Calculated properties

Q: What does LDA (VWN) give for Nb1 S2 Se2 Sn1 (space group P-3m1, no. 164) (+1% equibiaxial strain in (0001))?
A: The theoretical E$_{gap}$ is 0.00 eV.

Q: What does r2SCAN give for As6 In7 N1 (space group R3m, no. 160) (-1.6% equibiaxial strain in (0001))?
A: The theoretical E$_{gap}$ is 0.00 eV.

Task: estimate the HSE06+D3 result for GeI3 (space group R-3) (on the lattice of GeBr3).
Answer: theoretical E$_{gap}$ 2.58 eV

Task: estimate the HSE06 result for Ti$_{2}$TaMoC$_{3}$ (titanium tantalum molybdenum carbide) (space group P-1, no. 2).
Answer: theoretical E$_{gap}$ 0.00 eV

Q: What does OFR2 give for FeTi$_{2}$Ga$_{2}$ intermetallic (space group P4/mbm, no. 127) (-1.5% equibiaxial strain in (001))?
A: The theoretical E$_{gap}$ is 0.00 eV.

Q: What does HSE06 give for Ca$_{2}$NiI (calcium nickel iodide) (space group P2$_{1}$/m, no. 11)?
A: The theoretical E$_{gap}$ is 0.00 eV.

Task: estimate the r2SCAN0 result for WAlO4 (space group C2/m).
Answer: theoretical E$_{gap}$ 3.31 eV

Q: What does LDA give for Ni$_{3}$P$_{2}$ (nickel phosphide) (space group P-4m2, no. 115)?
A: The theoretical E$_{gap}$ is 0.00 eV.

Task: estimate the HSE06 result for cuprous selenide (space group Pn-3m, no. 224).
Answer: theoretical E$_{gap}$ 2.86 eV
Experimentally, Cu2Se (phase not stated) has a band gap of 1.2 eV.

Q: What does WC give for Cd1 Li2 S2 Si1 Te2 (space group C2, no. 5)?
A: The theoretical E$_{gap}$ is 1.71 eV.

Q: What does LDA give for HfFeRhIn intermetallic (space group P-42m, no. 111)?
A: The theoretical E$_{gap}$ is 0.00 eV.

Q: What does PBEsol+DMFT give for Ca$_{3}$CoNb$_{2}$O$_{9}$ (calcium cobalt niobium oxide) (space group P-3m1, no. 164)?
A: The theoretical E$_{gap}$ is 1.59 eV.